compound & space group & system & observed & theory & remark & result \\
\hline
monoclinic LuZrPtAu$_3$ intermetallic & Cm & at 4 gigapascals & - & GGA-PBE & - & a 9.480 angstrom; cell length b 3.561 angstrom; c lattice constant 7.182 angstrom; crystal density 15.53 g/cm3; nearest-neighbor distance averaged over all atoms 2.849 angstrom; min. Pt–1NN distance 2.775 angstrom \\
CoNiCu & I4mm & -0.5% uniaxial strain along [110] & - & GGA-PBEsol & - & a 2.461 angstrom; c lattice constant 10.60 angstrom; crystal density 9.376 g/cm3; nearest-neighbor distance averaged over all atoms 2.424 angstrom; min. Cu–1NN distance 2.461 angstrom; longest Cu–X distance (X = first-shell neighbor) 2.523 angstrom \\
trigonal Bi1 Cl1 Cu1 Sb1 & P3m1 & - & - & PBE+D3(BJ) & - & a 4.022 angstrom; c lattice constant 8.398 angstrom; crystal density 6.066 g/cm3; nearest-neighbor distance averaged over all atoms 2.561 angstrom; min. Cl–1NN distance 2.399 angstrom; longest Cl–X distance (X = first-shell neighbor) 2.399 angstrom \\
27R-SiC & - & -1.5% axial strain in the [1-100] direction & unstrained SiC (27R, R3m): a = 3.073, c = 67.86 Å, density = 3.21 g/cm³ & GGA-PBE & - & a 3.062 angstrom; c lattice constant 68.43 angstrom; crystal density 3.206 g/cm3; nearest-neighbor distance averaged over all atoms 1.879 angstrom; min. C–1NN distance 1.878 angstrom; longest C–X distance (X = first-shell neighbor) 1.903 angstrom \\
body-centered tetragonal In & - & - & a = 3.252, c = 4.946 Å (tetragonal, 299 K) & r2SCAN meta-GGA & doubtful: the cell's symmetry or starting geometry may have kept it from a lower structure & a 3.411 angstrom; c lattice constant 4.530 angstrom; nearest-neighbor distance averaged over all atoms 3.308 angstrom \\
cubic BaSrTi$_2$O$_6$ (barium strontium titanium oxide) & Fm-3m & - & - & GGA-PBEsol & - & a 7.865 angstrom; crystal density 5.690 g/cm3; nearest-neighbor distance averaged over all atoms 2.129 angstrom \\
Tl6AsSbO6 & Cm & at 2 GPa & - & GGA-PBE & - & a 6.726 angstrom; cell length b 8.684 angstrom; c lattice constant 10.16 angstrom; crystal density 8.666 g/cm3; nearest-neighbor distance averaged over all atoms 2.202 angstrom; min. O–1NN distance 1.812 angstrom \\
monoclinic Ir$_2$Co$_3$Ni intermetallic & C2/m & - & - & GGA-PBEsol & - & a 10.98 angstrom; cell length b 2.591 angstrom; c lattice constant 5.103 angstrom; crystal density 14.54 g/cm3; nearest-neighbor distance averaged over all atoms 2.502 angstrom; interaxial angle β in the conventional cell 102.6 deg \\
MgCdS2 & P3m1 & -1% uniaxial strain along [1-100] & - & GGA-PBE & - & a 4.096 angstrom; c lattice constant 6.689 angstrom; crystal density 3.406 g/cm3; nearest-neighbor distance averaged over all atoms 2.490 angstrom; min. Cd–1NN distance 2.546 angstrom; longest Cd–X distance (X = first-shell neighbor) 2.567 angstrom \\
Nb1 S1 Se5 Sn2 & - & nanosheet & - & GGA-PBE & - & a 3.726 angstrom; cell length b 20.24 angstrom; nearest-neighbor distance averaged over all atoms 2.609 angstrom; out-of-plane distance between the outermost atoms 3.387 angstrom; min. S–1NN distance 2.600 angstrom; longest S–X distance (X = first-shell neighbor) 2.636 angstrom \\
rhombohedral ordered NiGe$_{0.25}$Si$_{0.75}$ & R3 & - & - & GGA-PBE & - & a 6.436 angstrom; c lattice constant 8.015 angstrom; crystal density 6.787 g/cm3; nearest-neighbor distance averaged over all atoms 2.385 angstrom; min. Ge–1NN distance 2.451 angstrom; longest Ge–X distance (X = first-shell neighbor) 2.500 angstrom \\
monoclinic ordered Ge$_{0.25}$Si$_{0.75}$O$_2$ & P2/m & - & - & GGA-PBEsol & - & a 4.248 angstrom; cell length b 2.734 angstrom; c lattice constant 8.518 angstrom; crystal density 4.782 g/cm3; nearest-neighbor distance averaged over all atoms 1.792 angstrom; interaxial angle β in the conventional cell 90.27 deg \\